Calculated properties

| formula | symmetry | case | theory | remark | result |
|---|---|---|---|---|---|
| beta-SrCN2 | - | - | WC | - | theoretical widest gap near the Fermi level 3.359 eV; theoretical gap between filled and empty levels 3.359 eV |
| In3Al2PSb4 | Cm | Ga dopant on an In site (Ga_In) (site 2 of 3), 1 out of 9 | MS0 | - | substitution energy -0.07 eV |
| Cd6SSe5 | Cmmm | (010) surface, 16.8 Å film | hybrid DFT (HSE06) | - | theoretical band gap 0.48 eV |
| Ru2Ni7PtPd2 | I4mm | - | PET-OMat-S (machine-learned potential) | - | volume 12.5 Å³/atom |
| Cd2Zn3S3Se2 | R3m | (11-20) surface, 6.0 Å film | DFT (r2SCAN) | - | surface energy 0.43 J/m2 |
| RuPt2 | I4/mmm | (001) surface, 11.7 Å film | HISS | doubtful: it includes the strain energy of another functional's geometry | surface energy 1.95 J/m2 |
| MnFeZnAl | Pmmm | - | hybrid DFT (HSE06) | - | net magnetic moment 1.66 μB/atom |
| CrPd4Au4 | I4/mmm | (100) surface plane, 8.4 Å thick layer | hybrid DFT (HSE06) | not the ground state; doubtful: it includes the strain energy of another functional's geometry | surface energy 1.33 J/m2 |
| Sr2Sc2O5 | C2/m | (001) surface, 11.1 Å film | hybrid DFT (HSE06) | - | theoretical smallest direct gap 4.634 eV |
| Hf2TaS5Te | Cm | - | MS-PBEl | doubtful: it includes the strain energy of another functional's geometry | formation energy -1.20 eV/atom |
| RuB | I41md | - | optPBE-vdW | - | theoretical band gap 0.00 eV |
| Li4Sr3Ge2N6 | C2/m | C dopant on a N site (C_N) (5-fold site), 1 out of 18 | DFT (r2SCAN) | - | net spin moment of the cell 1 μB; largest spin moment on one atom 0.461 μB |
| open-framework Si (Si24) | Cmcm | substitutional Ti (Ti_Si) (site 3 of 3), 1 out of 36 | DFT (r2SCAN) | - | substitution energy 2.07 eV |
| TiTaMoCo | F-43m | - | DFT (PBEsol) | - | mean Fermi velocity 3.214 10⁵ m/s; shear modulus (Hill average) 99.44 GPa; Young's modulus (Hill average) 258.9 GPa; elastic constant C11 390.2 GPa; elastic constant C12 131.3 GPa; elastic constant C44 83.27 GPa |
| URhSn | P-62m | neutral Sn vacancy, 27-atom cell | PBEsol+D3(BJ)-ATM | - | density of states within about 0.4 eV of the Fermi level 2.001 states/eV per atom; spin polarisation near the Fermi level 70.63 %; net spin moment of the cell 18.32 μB; largest spin moment on one atom 1.832 μB |
| InGa3P2As2 | Cm | (010) surface, 4.0 Å film | DFT (r2SCAN) | - | surface energy 0.59 J/m2 |
| HgZn2SSe2 | Cm | neutral S-site vacancy (V_S), 36-atom simulation cell, with respect to the elemental phases | hybrid DFT (HSE06) | - | formation energy 2.35 eV |
| Cd3SSeTe | Cc | (010) surface plane, 7.5 Å thick layer | DFT (r2SCAN) | - | ionization energy 5.83 eV |
| As2Se3 | C2/m | Nb substituting for As (3-fold site), 1 in 12 | DFT (PBEsol) | doubtful: it includes the strain energy of another functional's geometry | substitution energy -0.22 eV |
| Hf4BN2 | Cmcm | P dopant on a N site (P_N), 1 out of 12 | DFT (LDA) | doubtful: it includes the strain energy of another functional's geometry | substitution energy 3.38 eV |
| Ni3N | P6322 | neutral N interstitial, 24-atom cell | DFT (LDA) | - | density of states within about 0.4 eV of the Fermi level 0.608 states/eV per atom |
| SrRh6GeAs3 | P-6m2 | Sn dopant on an As site (Sn_As), 1 out of 9 | hybrid DFT (HSE06) | - | substitution energy 0.58 eV |
| TeP2O6F2 | P-3 | neutral O interstitial, 33-atom cell, from the pure elements | MS-B86bl | doubtful: it includes the strain energy of another functional's geometry | formation energy 1.87 eV |
| ZnIn2S4 | R3m | sheet, 2 layers | rVV10 | doubtful | work function 4.12 eV |
| Hf2Nb3TiC6 | C2/m | (110) surface plane, 9.0 Å thick layer | hybrid DFT (HSE06) | - | theoretical band gap 0.00 eV |
| In4GaTe3Se2 | R3m | - | DFT (PBEsol) | - | volume 26.4 Å³/atom |
| BaAu2Sn | R-3m | (10-10) surface, 8.2 Å film | r2SCAN+SOC | - | density of states within about 0.2 eV of the Fermi level 0.340 states/eV per atom |
| MgCu2SiSe4 | Pmn21 | Ge substituting for Si, 1 in 4 | DFT (LDA) | doubtful: it includes the strain energy of another functional's geometry | substitution energy 0.50 eV |
| Ni2SnSb | - | thin film exposing the (010) face, thickness t ≈ 10 Å (ordered-cell indices), In substitution at the outermost Sn sites | hybrid DFT (HSE06) | - | work function 4.29 eV |
| Y2RhZn6 | P-3m1 | - | r2SCAN+SOC | - | density of states within about 0.2 eV of the Fermi level 0.553 states/eV per atom |
| marcasite-type NiSe2 | - | (100) surface plane, 9.7 Å thick layer | DFT (LDA) | - | work function 5.09 eV |
| YAg7Al5 | C2 | neutral Ag vacancy (next to 5 Ag, 5 Al and 2 Y), 26-atom cell | hybrid DFT (HSE06) | - | density of states within about 0.4 eV of the Fermi level 0.278 states/eV per atom |